We ran r2SCAN with semicore states on an O atom (bonded to 4 In at 2.11 to 2.37 Å) in amorphous ternary oxide containing indium and gallium in a mole ratio of 1 to 1 (pristine structure from quench run 6) (remark: such values missed their lab check; a learned potential made the glass) and found that its ¹⁷O quadrupole coupling constant (C_Q) is -2.02 MHz.
We ran r2SCAN on an O atom (bonded to 2 Ga and 1 Zn; 3.86 Å from the defect) at an O vacancy with one H 2.5 Å away (charge -1; as H on metal; the missing O was bonded to 2 In, 1 Ga and 1 Zn; the metals nearest to the vacant site are In at 1.8 Å, In at 1.9 Å, Ga at 2.3 Å, Zn at 2.5 Å and Zn at 3.7 Å) in amorphous mixed oxide of indium, gallium and zinc in the atomic proportions 1:3:2 (remark: such values missed their lab check; a learned potential made the glass; metals trap two of the electrons, and in HSE06 such forms are almost never as stable as charge +1) and found that its ¹⁷O quadrupole coupling constant (C_Q) is -2.77 MHz and its EFG asymmetry parameter η is 0.71.
When an O atom (bonded to 1 In and 2 Ga at 1.80 to 2.14 Å) in amorphous ternary oxide containing indium and gallium in a mole ratio of 1 to 2 (pristine structure from quench run 8) is calculated with r2SCAN with semicore states (remark: such values missed their lab check; a learned potential made the glass), the ¹⁷O quadrupole coupling constant (C_Q) is 4.75 MHz.
When an O atom (bonded to 2 Ga and 1 Zn; 3.22 Å from the defect) at an O vacancy with one H 3.9 Å away (charge +1; as H on metal; the missing O was bonded to 3 Ga; the metals nearest to the vacant site are Ga at 1.8 Å, Ga at 2.1 Å, Ga at 2.4 Å, Ga at 2.9 Å and Ga at 3.2 Å) in amorphous ternary oxide containing gallium and zinc in a mole ratio of 5 to 1 is calculated with r2SCAN (remark: such values missed their lab check; a learned potential made the glass), the ¹⁷O quadrupole coupling constant (C_Q) is 2.81 MHz and the EFG asymmetry parameter η is 0.53.
When an O atom (bonded to 4 In; 3.74 Å from the defect) at an O vacancy with one H 2.6 Å away (charge -1; as H on metal; the missing O was bonded to 3 In; the metals nearest to the vacant site are In at 1.6 Å, In at 2.2 Å, In at 2.5 Å, In at 2.8 Å and Ga at 3.0 Å) in amorphous ternary oxide containing indium and gallium in a mole ratio of 3 to 1 is calculated with LAK on r2SCAN geometries (remark: such values missed their lab check; a learned potential made the glass; it may ionize in a larger cell; metals trap two of the electrons, and in HSE06 such forms are almost never as stable as charge +1), the ¹⁷O quadrupole coupling constant (C_Q) is 2.23 MHz.
When an O atom (bonded to 4 In at 2.10 to 2.29 Å) in amorphous mixed oxide of indium, gallium and zinc in the atomic proportions 3:1:1 (pristine structure from quench run 6) is calculated with LAK on r2SCAN geometries (remark: such values missed their lab check; a learned potential made the glass), the ¹⁷O quadrupole coupling constant (C_Q) is 2.24 MHz.
When an O atom (bonded to 3 Ga; 3.01 Å from the defect) at an O vacancy holding one H (charge -1; as H on metal; the missing O was bonded to 4 Ga; nearest metals Ga at 1.4 Å, Ga at 1.8 Å, Ga at 2.3 Å, Ga at 2.5 Å and Ga at 3.3 Å) in amorphous ternary oxide containing indium and gallium in a mole ratio of 1 to 5 is calculated with HSE06 on r2SCAN geometries (remark: such values missed their lab check; a learned potential made the glass; it may ionize in a larger cell; metals trap two of the electrons, and in HSE06 such forms are almost never as stable as charge +1), the ¹⁷O quadrupole coupling constant (C_Q) is 5.10 MHz.
When an O atom (bonded to 3 In and 1 Zn; to 4 In without the defect; 2.15 Å from the defect) at an O vacancy (charge +2; the missing O was bonded to 3 In and 1 Zn; nearest metals Zn at 1.8 Å, In at 2.5 Å, In at 2.7 Å, In at 2.7 Å and Zn at 3.0 Å) in amorphous ternary oxide containing indium and zinc in a mole ratio of 1 to 1 is calculated with HSE06 on r2SCAN geometries (remark: such values missed their lab check; a learned potential made the glass; includes a lasting rearrangement of the glass; the sign means little, as η is near 1), the ¹⁷O quadrupole coupling constant (C_Q) is 1.24 MHz.
When an O atom (bonded to 2 In, 1 Ga and 1 Zn at 1.90 to 2.19 Å) in amorphous mixed oxide of indium, gallium and zinc in the atomic proportions 2:1:2 (pristine structure from quench run 6) is calculated with LAK on r2SCAN geometries (remark: such values missed their lab check; a learned potential made the glass), the ¹⁷O quadrupole coupling constant (C_Q) is -1.25 MHz.
When an O atom (bonded to 2 Ga and 2 Zn; 3.12 Å from the defect) (the higher in coupling of 2 such) at an O vacancy holding two H (charge 0; as two H on metals; the missing O was bonded to 2 Ga and 1 Zn; nearest metals Ga at 1.8 Å, Ga at 1.9 Å, Zn at 2.4 Å, Zn at 2.6 Å and Ga at 3.4 Å) in amorphous Ga-Zn oxide (Ga:Zn = 1:1) is calculated with r2SCAN (remark: such values missed their lab check; a learned potential made the glass; includes a lasting rearrangement of the glass), the ¹⁷O quadrupole coupling constant (C_Q) is 3.43 MHz and the EFG asymmetry parameter η is 0.79.
We ran HSE06 on r2SCAN geometries on an O atom (bonded to 1 In and 2 Zn; to 1 In and 3 Zn without the defect; 2.95 Å from the defect) at an O vacancy with one H 3.5 Å away (charge -1; as H on metal; the missing O was bonded to 1 In and 3 Zn; the metals nearest to the vacant site are Zn at 1.5 Å, Zn at 2.0 Å, Zn at 2.1 Å, In at 2.1 Å and In at 3.5 Å) in amorphous ternary oxide containing indium and zinc in a mole ratio of 1 to 3 (remark: such values missed their lab check; a learned potential made the glass; it may ionize in a larger cell; metals trap two of the electrons, and in HSE06 such forms are almost never as stable as charge +1) and found that its ¹⁷O quadrupole coupling constant (C_Q) is -3.14 MHz.
When an O atom (bonded to 3 In and 1 Ga at 2.01 to 2.22 Å) in amorphous ternary oxide containing indium and gallium in a mole ratio of 2 to 1 (pristine structure from quench run 8) is calculated with LAK on r2SCAN geometries (remark: such values missed their lab check; a learned potential made the glass), the ¹⁷O quadrupole coupling constant (C_Q) is -1.93 MHz.